DFT results

elementary step Co(CH2CHCH2)(CO)3* → Co(CH2CHCH)(CO)3* + H* on the Si termination of CoSi2(111) at 6.1 nm⁻² Co precoverage, 1.49 nm² cell by rev-vdW-DF2 (remark: further bonds break past the saddle) → r(C···H) of the scissile bond in the transition structure 1.67 Å, abs(ν_imag) at the TS, rigid slab 727 1/cm, net charge on the adsorbate at the saddle point (Bader partitioning) -0.96 e, zero-point vibrational energy correction to the forward reaction barrier -0.18 eV
the reaction Rh(hfac)(CO)2* → Rh(CF3C(O)CC(CF3)O)(CO)2* + H* on Rh(111) precovered with 2.5 CH3 per nm², 1.57 nm² cell, hfac: hexafluoroacetylacetonate by rev-vdW-DF2 (remark: the search may have missed a lower arrangement of the layer) → r(C···H) of the scissile bond in the transition structure 1.58 Å, abs(ν_imag) at the TS, rigid slab 885 1/cm, net charge on the adsorbate at the saddle point (Bader partitioning) -1.03 e, zero-point vibrational energy correction to the forward reaction barrier -0.17 eV
reaction Pt(CH2CHCH2)2* → Pt(CH2CHCH2)(CH2CHCH)* + H* on Si-terminated PtSi(011) (axes b < a < c) precovered with 2.5 H per nm², 1.58 nm² cell by rev-vdW-DF2 (remark: the barrier may be too low, as DFT didn't follow the whole path) → r(C···H) of the scissile bond in the transition structure 1.73 Å, abs(ν_imag) at the TS, rigid slab 284 1/cm, net charge on the adsorbate at the saddle point (Bader partitioning) -1.44 e, zero-point vibrational energy correction to the forward reaction barrier -0.16 eV
elementary step CH3CHCH2* → CH2CHCH2* + H* on the Al/Cu-terminated θ-CuAl2(101) surface by rev-vdW-DF2 → r(C···H) of the scissile bond in the transition structure 1.76 Å, abs(ν_imag) at the TS, rigid slab 340 1/cm, net charge on the adsorbate at the saddle point (Bader partitioning) -0.60 e, zero-point vibrational energy correction to the forward reaction barrier -0.15 eV
cyclo[CCHCHCH(O)CHCH]_ad + O_ad → cyclo[CCCHCH(O)CHCH]_ad + OH_ad on the (100) surface of Ir by rev-vdW-DF2 (remark: the barrier may be too low, as DFT didn't follow the whole path) → r(C···H) of the scissile bond in the transition structure 1.54 Å, forming H-O bond distance at the TS 1.11 Å, abs(ν_imag) at the TS, rigid slab 601 1/cm, net charge on the adsorbate at the saddle point (Bader partitioning) -1.35 e, zero-point vibrational energy correction to the forward reaction barrier -0.12 eV
HfSi(210) surface reaction CH3CCHC* → CH2CCHC* + H* (Si-terminated slab, cell edges b < c < a) by rev-vdW-DF2 → r(C···H) of the scissile bond in the transition structure 1.77 Å, abs(ν_imag) at the TS, rigid slab 952 1/cm, net charge on the adsorbate at the saddle point (Bader partitioning) -2.61 e, zero-point vibrational energy correction to the forward reaction barrier -0.17 eV